First-principles data

Ga₂Al₃P₄As (R3m) was studied in PBEsol, where its volume equals 20.8 Å³ per atom. vacancy-ordered double perovskite cesium hexabromoplatinate (110) (15.0 Å film) was studied in r2SCAN+D3(BJ)-ATM, where its ionization energy equals 6.63 eV.